DFT results

Task: estimate the PBEsol result for ordered AlP0.25As0.25Sb0.5 in Cm (ε_biax = +2% in the (100) plane, all other strains zero).
Answer: mean nearest-neighbour (NN) spacing 2.500 Å, shortest As–X distance (X in the first shell) 2.478 Å and maximum first-shell bond length around arsenic 2.593 Å

Q: What does rVV10 give for WVS3Se in P3m1 (at the lattice parameters of WMoS3Se)?
A: The mean nearest-neighbour (NN) spacing is 2.434 Å and the average distance from the V site to its 6 nearest neighbors is 2.417 Å.

Task: estimate the PBEsol result for RuCoNi in I4mm (on the lattice of FeCoNi).
Answer: mean nearest-neighbour (NN) spacing 2.440 Å and average distance from the Ru site to its 12 nearest neighbors 2.487 Å

Q: What does PBEsol give for ordered Mg0.5Zn0.5Sc2O4 in F-43m (at the lattice parameters of MgZnIn4O8)?
A: The mean nearest-neighbour (NN) spacing is 2.109 Å and the average distance from the Sc site to its 6 nearest neighbors is 2.147 Å.

Q: What does PBE+D3(BJ) give for 1T-titanium ditelluride (ε_biax = +3% in the (0001) plane, all other strains zero)?
A: The mean nearest-neighbour (NN) spacing is 2.775 Å, the shortest Te–X distance (X in the first shell) is 2.775 Å and the maximum first-shell bond length around tellurium is 2.775 Å.

Task: estimate the PBE result for LuCo3B2 in P6/mmm (on the lattice of ScCo3B2).
Answer: mean nearest-neighbour (NN) spacing 2.176 Å and average distance from the Lu site to its 20 nearest neighbors 2.861 Å

Task: estimate the PBEsol result for ordered In0.25Ga0.25Al0.5N in P-42m ([110], [001] shear strain component = +4.5%).
Answer: mean nearest-neighbour (NN) spacing 1.934 Å, shortest Al–X distance (X in the first shell) 1.899 Å and maximum first-shell bond length around aluminum 1.928 Å

Q: What does PBE give for CoNiGeSi in Pmc21 (under uniaxial strain of +3% in the [100] direction, other dimensions fixed)?
A: The mean nearest-neighbour (NN) spacing is 2.324 Å, the shortest Ni–X distance (X in the first shell) is 2.305 Å and the maximum first-shell bond length around nickel is 2.841 Å.